Calculated properties

1. gaseous SnBr2: PBE0-D3(BJ) Sn-Br distance (centre to ligand) 2.515 Å, intrinsic atomic orbital charge on the central Sn 0.65 e, Bader charge on the central Sn 1.09 e